First-principles data

HISS+SOC predicts that an isolated sheet of monoclinic TaGaOCl4 (C2) (3-layer-thick film) has a CBM effective mass of 0.73 m₀.
PBEsol gives orthorhombic Mn2ZrWO8 (Cmmm) (remark: not the ground state; without LO-TO splitting) a highest Γ-point phonon frequency of 767 cm-1.
r2SCAN predicts that the (0001) surface of CaIrO3 (R-3) (14.5 Å film) has a mean distance to the closest neighbouring atom of 2.058 angstrom, a slab thickness between the outermost nuclei of 12.23 angstrom and a smallest interatomic separation of 1.967 angstrom.
LDA predicts that an isolated sheet of 1T-CrTe2 (P-3m1) (3-layer-thick film) has an electron work function of 5.30 eV.